Calculated properties

TPSS gives rhombohedral Zr2Ni8AgGa [R3m] (remark: doubtful: it includes the strain energy of another functional's geometry) an enthalpy of formation of -0.40 eV atom⁻¹.
PBEsol gives tetragonal Fe2As [P4/nmm] a DOS within ~0.2 eV of EF of 0.939 states/eV per atom, a spin polarization near the Fermi level of -71.67 % and a maximum local spin moment of 2.442 μ_B. Experimentally, it has an ordered moment of 2.05 μB (Cu2Sb type, for Fe, site M(II)).
PBE predicts that Li2MnV3O8 [P63mc] has a mean atomic volume of 10.0 Å3/atom.
RPBE gives monoclinic In4Al2As3Sb3 [C2] (on the lattice of In4Ga2As3Sb3) a calculated VBM–CBM gap of 0.23 eV.
r2SCAN predicts that tetragonal HfTiVN3 [I4mm] (+1.2% biaxial strain in the (001) plane) has a unit-cell parameter a of 3.084 Å, a lattice parameter c of 12.99 Å, a D_calc of 8.580 g/cm3, a mean nearest-neighbour distance of 2.066 Å, a minimum first-shell distance around V of 2.043 Å and a maximum first-shell V–neighbour separation r_max of 2.286 Å.
PBE+D3 predicts that rhombohedral CdHgSe2 [R3m] has a mean atomic volume of 29.2 Å3/atom.
AM05 predicts that tetragonal PbSc2ZrO6 [I-42m] (remark: doubtful: it includes the strain energy of another functional's geometry) has an enthalpy of formation of -2.76 eV atom⁻¹.
r2SCAN predicts that monoclinic HfZrTiSiO8 [P2] (+2% biaxial strain in the (100) plane, other dimensions held) has a mean nearest-neighbour distance of 1.905 Å, a minimum first-shell distance around O of 1.820 Å and a maximum first-shell O–neighbour separation r_max of 2.379 Å.
SevenNet-0 (machine-learned potential) gives monoclinic LaBi5Al2O12 [Cm] an enthalpy of formation of -1.96 eV atom⁻¹.
PBEsol gives monoclinic Cr5Te8 [C2/m] (+2% biaxial strain in the (001) plane) a DOS within ~0.4 eV of EF of 0.417 states/eV per atom, a spin polarization near the Fermi level of 18.89 % and a maximum local spin moment of 2.801 μ_B.
HSE06@PBE predicts that monoclinic Cd4HgZnS6 [Cm] (at 2 GPa) has a calculated Eg (direct) of 1.756 eV.
HSE03 gives orthorhombic SiGeO4 [Cmmm] a calculated Eg (direct) of 4.407 eV.
PBEsol gives BaCuZrO4 [I4mm] (at 2 GPa) a calculated VBM–CBM gap of 0.00 eV.
SCAN gives cubic Sr2CdOsO6 [Fm-3m] (remark: doubtful: it includes the strain energy of another functional's geometry) an enthalpy of formation of -2.01 eV atom⁻¹.
RPBE predicts that trigonal MnSnNP [P3m1] has a magnetic moment per atom of 0.53 μB per atom.
WC gives a two-dimensional crystal of Hf2SnS6 a valence band maximum below the vacuum level of 6.52 eV.